Simulation summary

Crystal; Symmetry; Method; Density of states within about 0.4 eV of the Fermi level [states/eV per atom]
Ga8As3Sb5; P1; HSE06; 0.025
Rh₄SiP; R3̄m; r2SCAN; 0.502